Calculations on UNiP2 (P4/nmm) with PBEsol+SOC yield a net magnetization of 0.22 μB/atom.